amorphous In-Ga oxide (In:Ga = 1:5), In atom (neighbours O at 2.07, 2.12, 2.13, 2.15 and 2.19 Å; nearest metal Ga at 3.05 Å; 4.55 Å from the defect) at an O vacancy (charge +1; the missing O was bonded to 3 Ga; nearest metals Ga at 1.9 Å, Ga at 2.0 Å, Ga at 2.4 Å, Ga at 2.9 Å and In at 3.7 Å) by HSE06 on r2SCAN geometries (remark: a learned potential made the glass; this form is never the stable one in HSE06) -> s-projected atomic spin population (PAW sphere) 0.002 electrons, p-orbital spin population in the atom's PAW sphere 0.001 electrons, l = 2 spin population in the atom's PAW augmentation sphere 0.001 electrons
InGaZnO4 (amorphous, low density, 4.75 g/cm³), Ga atom (neighbours O at 1.81, 1.86, 1.87 and 1.89 Å; nearest metal Zn at 2.94 Å; 4.55 Å from the defect) at an O vacancy holding one H (charge 0; as H on metal; the missing O was bonded to 2 In and 1 Zn; nearest metals In at 2.1 Å, Zn at 2.5 Å, In at 2.5 Å, Zn at 2.6 Å and Zn at 3.7 Å) by LAK on r2SCAN geometries (remark: a learned potential made the glass; this form is never the stable one in HSE06) -> s-projected atomic spin population (PAW sphere) 0.004 electrons, p-orbital spin population in the atom's PAW sphere 0.005 electrons, l = 2 spin population in the atom's PAW augmentation sphere 0.001 electrons
Ga2O3 with an amorphous structure, O atom (neighbours Ga at 1.86 Å (which has 4 O), Ga at 1.88 Å (3 O), Ga at 1.95 Å (5 O); 2.89 Å from the defect) at an O vacancy holding one H (charge 0; as H on metal; the missing O was bonded to 3 Ga; nearest metals Ga at 1.7 Å, Ga at 2.5 Å, Ga at 2.7 Å, Ga at 3.2 Å and Ga at 3.7 Å) by HSE06 on r2SCAN geometries (remark: a learned potential made the glass; this form is never the stable one in HSE06) -> s-projected atomic spin population (PAW sphere) 0.009 electrons, p-orbital spin population in the atom's PAW sphere 0.045 electrons
amorphous In-Ga-Zn-O (In:Ga:Zn = 3:1:1), In atom (neighbours O at 2.05, 2.06, 2.11, 2.14 and 2.60 Å; nearest metal Ga at 3.09 Å; 2.29 Å from the defect) at an O vacancy with one H 2.9 Å away (charge 0; as H on metal; the missing O was bonded to 2 In, 1 Ga and 1 Zn; the metals nearest to the vacant site are Ga at 1.6 Å, In at 2.2 Å, In at 2.3 Å, Zn at 2.4 Å and Ga at 3.2 Å) by r²SCAN (remark: a learned potential made the glass; the structure isn't a minimum in HSE06; it may ionize in a larger cell; this form is never the stable one in HSE06) -> s-projected atomic spin population (PAW sphere) 0.002 electrons, p-orbital spin population in the atom's PAW sphere 0.000 electrons, l = 2 spin population in the atom's PAW augmentation sphere 0.003 electrons
amorphous Ga-Zn oxide (Ga:Zn = 1:5), H atom (neighbours Zn at 1.68 Å (which has 3 O), Zn at 1.68 Å (3 O); nearest O at 2.83 and 2.91 Å) at an O vacancy holding one H (charge 0; as H on metal; the missing O was bonded to 4 Zn; nearest metals Zn at 2.0 Å, Zn at 2.0 Å, Zn at 2.1 Å, Zn at 2.3 Å and Zn at 3.5 Å) by r²SCAN (remark: a learned potential made the glass; it may ionize in a larger cell; this form is never the stable one in HSE06) -> s-projected atomic spin population (PAW sphere) 0.017 electrons
amorphous In-Ga-Zn-O (In:Ga:Zn = 2:1:2), In atom (neighbours O at 2.02, 2.08, 2.08 and 2.09 Å; nearest metal Ga at 3.17 Å; 6.15 Å from the defect) at an O vacancy holding one H (charge 0; as H on metal; the missing O was bonded to 2 In and 1 Ga; nearest metals Ga at 1.6 Å, In at 1.7 Å, Ga at 3.3 Å, In at 3.4 Å and Zn at 3.5 Å) by HSE06 on r2SCAN geometries (remark: a learned potential made the glass; it may ionize in a larger cell; this form is never the stable one in HSE06) -> s-projected atomic spin population (PAW sphere) 0.001 electrons, p-orbital spin population in the atom's PAW sphere 0.000 electrons, l = 2 spin population in the atom's PAW augmentation sphere 0.000 electrons
a-Ga-Zn-O (cation ratio Ga:Zn = 1:2), Zn atom (neighbours O at 1.95, 1.97 and 2.02 Å; nearest metal Zn at 2.59 Å; 1.95 Å from the defect) with the most spin in its sphere at an O vacancy holding one H (charge 0; as H on metal; the missing O was bonded to 1 Ga and 3 Zn; nearest metals Zn at 1.7 Å, Zn at 2.0 Å, Zn at 2.1 Å, Ga at 2.2 Å and Zn at 3.3 Å) by HSE06 on r2SCAN geometries (remark: a learned potential made the glass; this form is never the stable one in HSE06) -> s-projected atomic spin population (PAW sphere) 0.072 electrons, p-orbital spin population in the atom's PAW sphere 0.059 electrons, l = 2 spin population in the atom's PAW augmentation sphere 0.002 electrons
a-Ga-Zn-O (cation ratio Ga:Zn = 1:1), Ga atom (neighbours O at 1.82, 1.82, 1.86 and 1.91 Å; nearest metal Zn at 3.08 Å; 4.43 Å from the defect) at an O vacancy (charge +1; the missing O was bonded to 2 Ga and 1 Zn; nearest metals Ga at 1.6 Å, Ga at 2.0 Å, Zn at 2.4 Å, Zn at 3.1 Å and Zn at 3.2 Å) by HSE06 on r2SCAN geometries (remark: a learned potential made the glass; this form is never the stable one in HSE06) -> s-projected atomic spin population (PAW sphere) 0.002 electrons, p-orbital spin population in the atom's PAW sphere 0.003 electrons, l = 2 spin population in the atom's PAW augmentation sphere 0.001 electrons
amorphous Ga-Zn oxide (Ga:Zn = 5:1), Ga atom (neighbours O at 1.80, 1.83, 1.86 and 1.87 Å; nearest metal Ga at 3.04 Å; 3.36 Å from the defect) at an O vacancy holding one H (charge 0; as H on metal; the missing O was bonded to 2 Ga and 1 Zn; nearest metals Ga at 1.6 Å, Zn at 2.1 Å, Ga at 2.8 Å, Ga at 3.1 Å and Ga at 3.2 Å) by HSE06 on r2SCAN geometries (remark: a learned potential made the glass; this form is never the stable one in HSE06) -> s-projected atomic spin population (PAW sphere) 0.005 electrons, p-orbital spin population in the atom's PAW sphere 0.005 electrons, l = 2 spin population in the atom's PAW augmentation sphere 0.001 electrons
amorphous In-Ga-Zn-O (In:Ga:Zn = 5:1:6), In atom (neighbours O at 2.06, 2.10, 2.16, 2.23 and 2.37 Å; nearest metal Zn at 3.14 Å; 4.61 Å from the defect) at an O vacancy (charge +1; the missing O was bonded to 2 In and 2 Zn; nearest metals Zn at 2.1 Å, In at 2.1 Å, Zn at 2.2 Å, In at 2.3 Å and Ga at 3.7 Å) by LAK on r2SCAN geometries (remark: a learned potential made the glass; the structure isn't a minimum in HSE06; it may ionize in a larger cell; this form is never the stable one in HSE06) -> s-projected atomic spin population (PAW sphere) 0.005 electrons, p-orbital spin population in the atom's PAW sphere 0.002 electrons, l = 2 spin population in the atom's PAW augmentation sphere 0.000 electrons
a-Ga-Zn-O (cation ratio Ga:Zn = 2:1), O atom (neighbours Ga at 1.98 Å (which has 4 O), Zn at 2.03 Å (4 O), Zn at 2.09 Å (4 O), Zn at 2.09 Å (4 O); 2.44 Å from the defect) at an O vacancy holding two H (charge +1; as H2; the missing O was bonded to 2 Ga and 2 Zn; nearest metals Ga at 2.2 Å, Ga at 2.3 Å, Zn at 2.3 Å, Zn at 2.4 Å and Zn at 3.4 Å) by HSE06 on r2SCAN geometries (remark: a learned potential made the glass; this form is never the stable one in HSE06) -> s-projected atomic spin population (PAW sphere) 0.007 electrons, p-orbital spin population in the atom's PAW sphere 0.043 electrons
amorphous In-Ga-Zn-O (In:Ga:Zn = 2:1:1), In atom (neighbours O at 2.08, 2.10, 2.12 and 2.14 Å; nearest metal Ga at 2.99 Å; 1.84 Å from the defect) at an O vacancy with one H 3.4 Å away (charge 0; as H on metal; the missing O was bonded to 3 In and 1 Zn; the metals nearest to the vacant site are Ga at 1.7 Å, In at 1.8 Å, In at 2.3 Å, Zn at 2.9 Å and In at 3.6 Å) by HSE06 on r2SCAN geometries (remark: a learned potential made the glass; this form is never the stable one in HSE06) -> s-projected atomic spin population (PAW sphere) 0.021 electrons, p-orbital spin population in the atom's PAW sphere 0.020 electrons, l = 2 spin population in the atom's PAW augmentation sphere 0.011 electrons
amorphous In-Ga-Zn-O (In:Ga:Zn = 4:1:1), O atom (neighbours Ga at 1.83 Å (which has 2 O), In at 2.07 Å (5 O), In at 2.08 Å (5 O); 2.58 Å from the defect) at an O vacancy holding one H (charge 0; as H on metal; the missing O was bonded to 3 In; nearest metals Ga at 2.0 Å, In at 2.3 Å, In at 2.3 Å, In at 2.6 Å and In at 3.7 Å) by r²SCAN (remark: a learned potential made the glass; the structure isn't a minimum in HSE06; it may ionize in a larger cell; this form is never the stable one in HSE06) -> s-projected atomic spin population (PAW sphere) 0.003 electrons, p-orbital spin population in the atom's PAW sphere 0.059 electrons
amorphous In-Ga oxide (In:Ga = 1:2), In atom (neighbours O at 2.06, 2.10, 2.14, 2.18 and 2.28 Å; nearest metal Ga at 3.06 Å; 3.8 Å from the defect) at an O vacancy holding one H (charge 0; as H on metal; the missing O was bonded to 4 In; nearest metals In at 2.0 Å, In at 2.3 Å, In at 2.4 Å, Ga at 3.4 Å and Ga at 3.6 Å) by LAK on r2SCAN geometries (remark: a learned potential made the glass; it may ionize in a larger cell; this form is never the stable one in HSE06) -> s-projected atomic spin population (PAW sphere) 0.011 electrons, p-orbital spin population in the atom's PAW sphere 0.000 electrons, l = 2 spin population in the atom's PAW augmentation sphere 0.000 electrons
amorphous In-Ga-Zn oxide (In:Ga:Zn = 1:3:6), O atom (neighbours Ga at 1.83 Å (which has 4 O), Ga at 2.00 Å (4 O), In at 2.22 Å (6 O); 5.35 Å from the defect) at an O vacancy holding one H (charge 0; as H on metal; the missing O was bonded to 1 Ga and 3 Zn; nearest metals Zn at 1.5 Å, Ga at 2.0 Å, Zn at 2.5 Å, Ga at 3.1 Å and Zn at 3.1 Å) by LAK on r2SCAN geometries (remark: a learned potential made the glass; this form is never the stable one in HSE06) -> s-projected atomic spin population (PAW sphere) 0.004 electrons, p-orbital spin population in the atom's PAW sphere 0.053 electrons
amorphous In-Ga oxide (In:Ga = 1:1), Ga atom (neighbours O at 1.84, 1.84 and 1.91 Å; H at 1.61 Å; nearest metal Ga at 3.20 Å; 1.61 Å from the defect) at an O vacancy holding one H (charge 0; as H on metal; the missing O was bonded to 1 In and 2 Ga; nearest metals Ga at 1.8 Å, In at 2.1 Å, Ga at 2.8 Å, In at 3.5 Å and Ga at 3.7 Å) by LAK on r2SCAN geometries (remark: a learned potential made the glass; it may ionize in a larger cell; this form is never the stable one in HSE06) -> s-projected atomic spin population (PAW sphere) 0.002 electrons, p-orbital spin population in the atom's PAW sphere 0.007 electrons, l = 2 spin population in the atom's PAW augmentation sphere 0.000 electrons